Simulation summary

Task: estimate the vdW-DF3-opt1 result for a Si-for-In substitution (Si(In)) (site 3 of 3) in ordered In₀.₅Ga₀.₃₇₅Al₀.₁₂₅N [Cmm2] (site fraction 1/8) (remark: doubtful: it includes the strain energy of another functional's geometry).
Answer: substitution energy -1.8 eV

Task: estimate the MACE-MPA-0 (machine-learned potential) result for a Se-for-Cd substitution (Se(Cd)) in wurtzite CdTe (site fraction 1/18).
Answer: substitution energy 2.1 eV

Task: estimate the DFT-PBEsol result for a Se-for-O substitution (Se(O)) in Rb₂IrO₂F₄ [C2/m] (site fraction 1/8).
Answer: substitution energy 2.4 eV

Task: estimate the DFT (LDA) result for a P-for-Se substitution (P(Se)) in Hf₂SnS₄Se₂ [P3̄m1] (site fraction 1/8) (remark: doubtful: it includes the strain energy of another functional's geometry).
Answer: substitution energy 1.5 eV

Q: What does DFT (LDA) give for a Bi-for-Po substitution (Bi(Po)) in Sr₂MgPoO₆ [C2/m] (site fraction 1/4) (remark: doubtful: it includes the strain energy of another functional's geometry)?
A: The substitution energy is 0.6 eV.

Task: estimate the DFT-PBEsol result for a N-for-C substitution (N(C)) (site 1 of 2) in Hf₄C₃O [Cmmm] (site fraction 1/12).
Answer: substitution energy -1.6 eV

Task: estimate the PET-OMat-S (machine-learned potential) result for Fe substituting for Pd in Pt5Pd [P4/mmm] (1 in 4).
Answer: substitution energy -0.7 eV

Task: estimate the DFT-r2SCAN result for O substituting for F (site 3 of 3) in Mg2AgF5 [Cmcm] (1 in 30).
Answer: substitution energy 3.1 eV

Task: estimate the DFT (LDA) result for S substituting for O (site 5 of 7) in BaV2P4O14 [P-1] (1 in 28) (remark: doubtful: it includes the strain energy of another functional's geometry).
Answer: substitution energy 3.6 eV

Q: What does DFT-r2SCAN give for a Cl-for-Te substitution (Cl(Te)) (site 1 of 3) in Y₃GeTe₂ [C2/m] (site fraction 1/12)?
A: The substitution energy is 0.2 eV.

Q: What does BEEF-vdW give for a W-for-Sc substitution (W(Sc)) (next to 3 As, 2 S and 1 Sb) in Sc₆SbAs₃S₂ [P1̄] (site fraction 1/18) (remark: doubtful: it includes the strain energy of another functional's geometry)?
A: The substitution energy is 4.5 eV.

Q: What does SevenNet-l3i5 (machine-learned potential) give for a C-for-B substitution (C(B)) (site 2 of 6) in Na₃B₂₀ [P2/m] (site fraction 1/40)?
A: The substitution energy is 0.2 eV.

Q: What does DFT (LDA) give for a H-for-O substitution (H(O)) (3-fold site) in YSeO₃F [P2₁/c] (site fraction 1/12) (remark: doubtful: it includes the strain energy of another functional's geometry)?
A: The substitution energy is 4.4 eV.

Task: estimate the r²SCAN+rVV10 result for Ge substituting for Ga in BaMnGa3 [P4/mmm] (1 in 18) (remark: doubtful).
Answer: substitution energy -0.2 eV

Q: What does MACE-MPA-0 (machine-learned potential) give for a Sr-for-K substitution (Sr(K)) (6-fold site) in K₃ReH₆ [Fm3̄m] (site fraction 1/12)?
A: The substitution energy is -1.0 eV.

Task: estimate the SevenNet-l3i5 (machine-learned potential) result for O substituting for N in UN2 [Fm-3m] (1 in 32).
Answer: substitution energy -3.1 eV

Task: estimate the DFT-PBEsol result for an Ag-for-Rh substitution (Ag(Rh)) (next to 3 Ir and 9 Rh) in IrRh₄ [R3̄m] (site fraction 1/28).
Answer: substitution energy 1.2 eV

Task: estimate the DFT-PBEsol result for Ga substituting for Hg in AgCuHgSiSe4 [I-4] (1 in 4).
Answer: substitution energy -0.1 eV

Q: What does DFT-PBEsol give for a Sb-for-Ge substitution (Sb(Ge)) in YGe [Pnma] (site fraction 1/16)?
A: The substitution energy is 0.2 eV.

Q: What does DFT-PBEsol give for an Al-for-B substitution (Al(B)) in H₄CuBO₄Cl [P4/n] (site fraction 1/4)?
A: The substitution energy is -0.8 eV.

Task: estimate the vdW-DF result for a Zr-for-Ca substitution (Zr(Ca)) in Ca₂Mg₃Ir [P6₃/mmc] (site fraction 1/12) (remark: doubtful: it includes the strain energy of another functional's geometry).
Answer: substitution energy 0.4 eV

Task: estimate the r²SCAN+rVV10 result for Sb substituting for Bi in Pd3Bi2MnO8 [P-1] (1 in 4) (remark: doubtful: it includes the strain energy of another functional's geometry).
Answer: substitution energy 0.3 eV

Q: What does PBEsol+D3(BJ) give for Sn substituting for In in InAlBi2 [I-42d] (1 in 8) (remark: doubtful: it includes the strain energy of another functional's geometry)?
A: The substitution energy is 0.3 eV.

Task: estimate the SevenNet-0 (machine-learned potential) result for a F-for-H substitution (F(H)) (1-fold site) in Ca₄Rh₃H₁₂ [Im3̄m] (site fraction 1/24).
Answer: substitution energy -3.1 eV